{"formula": "Bi2Se", "sg": "P-3m1", "xc": "DFT (LDA)", "remark": "doubtful", "density of states within about 0.4 eV of the Fermi level [states/eV per atom]": 0.550}
{"formula": "MoN₃W₂", "sg": "P3m1", "xc": "DFT (PBEsol)", "density of states within about 0.4 eV of the Fermi level [states/eV per atom]": 0.682}
{"formula": "AsKMn", "sg": "P4/nmm", "case": "neutral antisite As on the Mn sublattice (As_{Mn}), 24-atom simulation cell", "xc": "DFT (PBE)", "density of states within about 0.4 eV of the Fermi level [states/eV per atom]": 0.234, "spin polarisation near the Fermi level [%]": -41.77, "net spin moment of the cell [μB]": 4.035, "largest spin moment on one atom [μB]": 3.885}
{"formula": "Sr8GaHg7", "sg": "Fd-3m", "case": "far pair", "xc": "DFT (r2SCAN)", "density of states within about 0.4 eV of the Fermi level [states/eV per atom]": 0.626, "interaction energy of the pair (negative for attraction) [eV]": 0.003}
{"formula": "ZrN", "sg": "P63/mmc", "case": "neutral H interstitial, 36-atom cell", "xc": "DFT (r2SCAN)", "density of states within about 0.4 eV of the Fermi level [states/eV per atom]": 0.244}
{"formula": "NbS₄W", "sg": "Pmma", "xc": "DFT (PBE)", "remark": "doubtful", "density of states within about 0.4 eV of the Fermi level [states/eV per atom]": 0.431}
{"formula": "NiAl", "sg": "R-3m", "xc": "DFT (r2SCAN)", "density of states within about 0.4 eV of the Fermi level [states/eV per atom]": 0.472}
{"formula": "CHf₄N₃", "sg": "R3̄m", "xc": "optB88-vdW", "density of states within about 0.4 eV of the Fermi level [states/eV per atom]": 0.239}
{"formula": "B1 HfN", "case": "P incorporated on the N sublattice (P_{N}), on 1 of 16 sublattice sites", "xc": "DFT (PBEsol)", "density of states within about 0.4 eV of the Fermi level [states/eV per atom]": 0.303}
{"formula": "NiAs-type NiTe", "case": "Co incorporated on the Ni sublattice (Co_{Ni}), +0.5% (0001) epitaxial strain, dopant fraction 1/16", "xc": "DFT (r2SCAN)", "density of states within about 0.4 eV of the Fermi level [states/eV per atom]": 0.625}
{"formula": "HfN₃Ti₂", "sg": "I4/mmm", "case": "Nb incorporated on the Hf sublattice (Nb_{Hf}), on 1 of 5 sublattice sites", "xc": "LAK", "density of states within about 0.4 eV of the Fermi level [states/eV per atom]": 0.381}
{"formula": "FeMnNi₆", "sg": "Fm3̄m", "xc": "DFT (r2SCAN)", "density of states within about 0.4 eV of the Fermi level [states/eV per atom]": 0.524, "spin polarisation near the Fermi level [%]": -41.29, "largest spin moment on one atom [μB]": 3.518}
{"formula": "MoNbSe₈W₂", "sg": "Pmm2", "case": "Te incorporated on the Se sublattice (Te_{Se}) (next to 2 Mo and 1 W), on 1 of 16 sublattice sites", "xc": "PBE+D3(BJ)", "remark": "doubtful", "density of states within about 0.4 eV of the Fermi level [states/eV per atom]": 0.275}
{"formula": "Hf3Zr2S5Te5", "sg": "P3m1", "case": "I substituting for Te (site 3 of 5), 20% I", "xc": "DFT (LDA)", "density of states within about 0.4 eV of the Fermi level [states/eV per atom]": 0.352}
{"formula": "HfSeTe₃Zr", "sg": "P3m1", "case": "Sb incorporated on the Te sublattice (Sb_{Te}) (site 2 of 6), on 1 of 18 sublattice sites", "xc": "PBE+D3(BJ)", "density of states within about 0.4 eV of the Fermi level [states/eV per atom]": 0.328}
{"formula": "Fe2Co21B6", "sg": "Fm-3m", "case": "neutral B vacancy, 29-atom cell", "xc": "DFT (r2SCAN)", "density of states within about 0.4 eV of the Fermi level [states/eV per atom]": 0.918, "spin polarisation near the Fermi level [%]": -64.70, "net spin moment of the cell [μB]": 38.49, "largest spin moment on one atom [μB]": 3.119}
{"formula": "Ge₆PbSi₄Sn", "sg": "Pm", "xc": "DFT (PBEsol)", "density of states within about 0.4 eV of the Fermi level [states/eV per atom]": 0.062}
{"formula": "MoSe₄Ti", "sg": "P6̄m2", "case": "Al incorporated on the Mo sublattice (Al_{Mo}), on 1 of 4 sublattice sites", "xc": "rev-vdW-DF2", "density of states within about 0.4 eV of the Fermi level [states/eV per atom]": 0.610}
{"formula": "RuCo2IrSi8", "sg": "Cmmm", "xc": "DFT (PBEsol)", "density of states within about 0.4 eV of the Fermi level [states/eV per atom]": 0.376}
{"formula": "Ge₃Si₃Sn₂", "sg": "R3m", "case": "Ga incorporated on the Ge sublattice (Ga_{Ge}) (next to 1 Si and 3 Sn), dopant: Ga, 8.33%", "xc": "DFT (LDA)", "density of states within about 0.4 eV of the Fermi level [states/eV per atom]": 0.096}
{"formula": "CSi₇", "sg": "C2/m", "case": "neutral Si vacancy defect (Vac_{Si}) (site 5 of 7), 32-atom simulation cell", "xc": "DFT (PBE)", "density of states within about 0.4 eV of the Fermi level [states/eV per atom]": 0.162}
{"formula": "Hf2SiAs3", "sg": "P-4m2", "case": "Pb substituting for As (8-fold site), 1 in 12", "xc": "DFT (PBEsol)", "density of states within about 0.4 eV of the Fermi level [states/eV per atom]": 0.295}
{"formula": "Al₂CoRh", "sg": "P4/mmm", "xc": "DFT (r2SCAN)", "density of states within about 0.4 eV of the Fermi level [states/eV per atom]": 0.257, "spin polarisation near the Fermi level [%]": 39.61, "largest spin moment on one atom [μB]": 0.577}
{"formula": "HfTiH4", "sg": "R-3m", "case": "Fe substituting for Ti, 1 in 4", "xc": "DFT (PBEsol)", "density of states within about 0.4 eV of the Fermi level [states/eV per atom]": 0.405}